Simulation summary

Crystal & Symmetry & Case & Theory & Remark & Result \\
\hline
Si2N2O & Cmc21 & N on O's site next to a vacancy of O, in its lowest form at each charge & HSE06 & not checked against measurements & ε(0/-) − E$_{v}$ 2.08 eV; pressure derivative of the (0/-1) level position above the valence-band maximum 4 meV/GPa; pressure coefficient of the depth of the (0/-1) charge transition level below the conduction band edge 53 meV/GPa \\
Ti(CH$_{3}$)* + H* → Ti* + CH$_{4}$* on Ti$_{5}$Si$_{3}$(0001) (mixed Si/Ti termination) & - & - & rev-vdW-DF2 & this method missed its lab check; the program warned about an electronic state; the saddle is only one stage's, and another may be higher; DFT didn't follow the whole path & activation energy E$_{a}$ (reference: reactants adsorbed separately) 1.67 eV \\
gaseous AsMe2(NiPr2) & - & name: (diisopropylamino)dimethylarsine & ωB97M-V//ωB97X-D3(BJ) & the ion is at best metastable & ΔE for cation relaxation from the neutral equilibrium structure -0.40 eV \\
NH$_{2}$/NH$_{3}$-terminated AlN(0001) (3:1, one ligand on every top Al) after HCl adsorption at 2.0 nm⁻² & - & cell area 1.00 nm² & r2SCAN+rVV10 & a rebuilt layer, which a real surface needn't reach; the polar slab has an unscreened field & mean q$_{Bader}$(Al) before modification, lifted surface Al bonded to 1 added Cl atoms 2.50 e; mean Bader charge of lifted surface Al bonded to 1 Cl from the added atoms, after modification 2.52 e \\
OH-terminated α-cristobalite SiO$_{2}$(101) with 4.9 OH nm⁻² as single silanols & - & reaction O-AlCl2* + H2O2 → O-AlCl(OOH)* + HCl (co-reactant's ligand exchange; following O-H* + AlCl3 → O-AlCl2* + HCl; the grafted Al is bonded to one O and one OH of the surface), simulation cell of area 1.63 nm² & transition-state theory on HSE06-D3(BJ)//r2SCAN+rVV10 & r2SCAN+rVV10 missed its lab check on barriers; a higher saddle may lie on the way & log10 k for the surface reaction of the adsorbed reactant (k in s⁻¹, 400 °C) 2.9 \\
C & Fd-3m & Al on C's site next to B on C's site, charge +1, nearly C3v symmetry, local vibrational mode: the 2nd highest of 2 & r²SCAN & - & KE(defect B)/KE(mode) 0.28; greater of the fractional contributions to the mode kinetic energy from the 2 C neighbours 1.52 Å away from the B of the defect 0.24; mode KE fraction on one C at 1.52 Å from defect B (lower of 2 values) 0.17; angle between ⟨110⟩ and the displacement of the defect B atom 12 degrees \\
hydrogen-terminated silicon (100)-(2×1) with singly capped dimer atoms, modified by adding 1.7 × 10¹⁴ cm⁻² of HF & - & recoil ejection of H from the surface, topmost H, bonded to 1 surface Si atom, initial velocity along the outward normal, 1.18 nm² supercell, T = 0 K & PBEsol on r2SCAN geometries & the same calculation in r2SCAN missed its lab check on differences between elements' cohesive energies & vertical dissociation energy for removing a neutral hydrogen atom at fixed geometry 3.50 eV \\
Se-substituted 2H-WS$_{2}$ (P63/mmc, 2.08% of S replaced, N_Se = 7.7×10²⁰ cm⁻³) & - & bulk layered structure, periodically repeated neutral impurities, r2SCAN+rVV10 lattice of the pure host, spin-orbit coupling not included & LAK on r2SCAN+rVV10 geometries & not checked against measurements & energy of the electron valley a fraction 0.25 from K toward H, referenced to the CBM, undoped host 0.163 eV; change in the conduction valley energy at 0.25 of the K→H path relative to the band edge due to doping 0.021 eV \\
reaction [TeO(C$_{2}$H$_{3}$O$_{2}$)(OH)$_{4}$]⁻ + C$_{2}$H$_{4}$O$_{2}$ ⇌ [TeO(C$_{2}$H$_{3}$O$_{2}$)$_{2}$(OH)$_{3}$]⁻ + H$_{2}$O in aqueous solution & - & ligand, in any protonation state: acetate & r2SCAN-D4/SMD//B3LYP-D4 with no outer waters & not checked against measurements, and ωB97M-V/SMD's mean absolute error on binding constants is 9.3 log units & log K$_{eq}$ at 25 °C -2.6 \\
amorphous In-Ga mixed oxide with a molar In-to-Ga ratio of 1:1 & - & metal with a share of the trapped electrons at an O vacancy (charge 0) & LAK on r2SCAN geometries & such values missed their lab check, which had only other elements; a learned potential made the glass; some sites may ionize in a larger cell; some sites aren't minima in HSE06; some sites include a lasting rearrangement of the glass & average magnitude of C_Q = e²qQ/h for ¹¹⁵In over the 7 sites with In–O coordination number 5 205 MHz \\
Si-N bond-breaking reaction in wet etching of silicon nitride (modeled as a SiH(OH)$_{2}$-NHSiH$_{3}$ cluster) by aqueous OH⁻ with N(CH$_{3}$)$_{4}$⁺ & - & associative route in 1 M pre-associated etchant with 3 extra explicit solvent waters & ωB97M-V/C-PCM//B3LYP-D4 & this method missed its lab check; the change with temperature is unreliable; ωB97M-V's Si-N barriers are far below those from measured etch rates & base-10 logarithm of the per-bond Eyring rate in s⁻¹ at 80 °C and a pre-associated etchant concentration of 1 mol L⁻¹ 3.0 \\
GaP & - & Te-vacancy pair ($\mathrm{Te_{P}}$–$\mathrm{Vac_{P}}$), minimum-energy configuration at every charge state & HSE06 & not checked against measurements & algebraically smallest eigenvalue of P$_{ij}$, the elastic dipole tensor, in the 0 charge state (positive if the crystal expands) -8.9 eV; intermediate eigenvalue of the elastic dipole tensor in charge state 0 (positive for lattice expansion) -6.6 eV; P$_{1}$ in the 0 charge state (elastic dipole principal values ordered P$_{1}$ ≥ P$_{2}$ ≥ P$_{3}$, positive for dilatation of the crystal) 7.5 eV \\
bare (110) surface of GaAs & - & gain peak (mostly the symmetric C-H stretch of CH3 bonded to Si) in the infrared difference spectrum (after less before, reacting groups only, field normal to the surface, 20 cm-1 line width) of the step SiMe3(NMe2) → SiMe3* + NMe2*, simulation cell of 1.4 nm² & r2SCAN+rVV10 & not checked against measurements; the product may have lower forms & IR intensity gained per cell (single-line equivalent at equal height) 3.3 km/mol \\
gas-phase oxygen transfer Cu(hfac) + N2O → CuO(hfac) + N2 & - & hfac: hexafluoroacetylacetonate & PBE0-D3(BJ)//ωB97X-D3(BJ) & the same calculation in ωB97M-V missed its lab check on activation energies; spin-contaminated; part of the path wasn't followed, so the barrier may be higher; a far lower saddle may exist & enthalpy barrier at 298 K with respect to the free reactants on the singlet potential energy surface 85.1 kJ mol⁻¹ \\
vapor-phase conversion of Ta(CH$_{3}$)$_{3}$Cl$_{2}$ to Ta(N(CH$_{3}$)$_{2}$)(CH$_{3}$)$_{3}$Cl by ligand exchange with SiH$_{3}$N(CH$_{3}$)$_{2}$ (byproduct SiH$_{3}$Cl) & - & - & ωB97X-D3(BJ) & - & entropy change of the reaction at 298 K and 1 bar -10.2 J/(mol K); ZPE contribution to the enthalpy of reaction 0.3 kJ mol⁻¹ \\
amorphous In-Zn oxide (In:Zn = 1:2) & - & In atom (bonded to 4 O; to 5 O without the defect; 3.43 Å from the defect) at interstitial H (charge +1; as a hydroxyl; nearest metals Zn at 2.2 Å, In at 2.5 Å, In at 2.7 Å, Zn at 2.8 Å and Zn at 2.9 Å) & HSE06 on r2SCAN geometries & such values missed their lab check, which had only other elements; a learned potential made the glass & C_Q(¹¹⁵In) 265 MHz \\